Computed values

When a substitutional Sn impurity at the Ti site (Sn_Ti) (site 4 of 4) in HfZr2Ti5N4 (Pmm2) (site fraction 1/15) is calculated with r2SCAN, the lattice constant a is 3.151 Å, the unit-cell edge length b is 7.345 Å, the unit-cell edge length c is 7.229 Å, the average distance from the dopant site to its 3 nearest neighbors is 2.464 Å and the relative change in volume per atom is 1.506 %.
We ran mBEEF on TiAg5 (P4/mmm) and found that its calculated bandgap is 0.00 eV.
We ran BEEF-vdW on Mn3Fe4Pd3Ni4 (P4mm) and found that its DOS within ~0.4 eV of EF is 0.872 states/eV per atom, its spin polarisation of the electronic states near the Fermi level is -63.27 % and its largest atomic spin magnetic moment is 3.807 Bohr magnetons.
When Pt8In(100) surface (I4/mmm) (12.6 Å thick film) is calculated with HSE12s, the work function Φ is 5.20 eV.
We ran PBEsol on a neutral O vacancy (5-fold site) in Ca6NbO8 (Fm-3m) (30-atom cell, from the pure elements) and found that its E_f is 6.59 eV.
When an isolated sheet of HfTiSe2Te2 (Cm) (2-layer) is calculated with rVV10, the calculated bandgap is 0.00 eV.
We ran PBEsol on a substitutional Ta impurity at the Hf site (Ta_Hf) in Mg2Hf2Pt3 (R-3m) (site fraction 1/8) and found that its ΔE_sub is 1.50 eV.
When C49 TiSi2(110) surface (13.6 Å thick film) is calculated with r2SCAN, the DOS within ~0.2 eV of EF is 0.339 states/eV per atom.